First-principles data

Task: estimate the r²SCAN result for Ta4Nb7 [P-1].
Answer: maximum first-shell Ta–neighbour separation r_max 2.894 Å

Q: What does r²SCAN give for Ta2Ni5Pd5 [Pmmm] (ε_[010] = -3%, uniaxial)?
A: The maximum first-shell Ta–neighbour separation r_max is 2.690 Å and the average lateral strain is 1.194 %.

Task: estimate the r2SCAN+D3(BJ) result for ZrTaSn2S8 [P2/m] (under biaxial strain of -1.2% in the (100) plane).
Answer: maximum first-shell Ta–neighbour separation r_max 2.480 Å and strain along the (100) plane normal 1.079 %

Task: estimate the r²SCAN result for Ta3Mo5 [Imm2] (at a pressure of 2 GPa).
Answer: maximum first-shell Ta–neighbour separation r_max 3.228 Å and volume change -0.789 %

Task: estimate the r²SCAN result for TaNbPd6 [P21/m] (at a pressure of 4 GPa).
Answer: maximum first-shell Ta–neighbour separation r_max 2.810 Å and volume change -1.715 %

Q: What does r²SCAN give for Ta4Mo3Ir [Pmmm] (under biaxial strain of +0.8% in the (001) plane)?
A: The maximum first-shell Ta–neighbour separation r_max is 2.806 Å and the strain along the (001) plane normal is -0.764 %.

Q: What does r²SCAN give for Ta6V2Pd [Immm] (+0.5% uniaxial strain along [010])?
A: The maximum first-shell Ta–neighbour separation r_max is 3.289 Å and the average lateral strain is -0.161 %.

Task: estimate the r²SCAN result for Ta4VPd [Amm2].
Answer: maximum first-shell Ta–neighbour separation r_max 3.356 Å